Calculated properties

BaPt3 (space group R-3m) / DFT (r2SCAN) / volume 25 Å³ per atom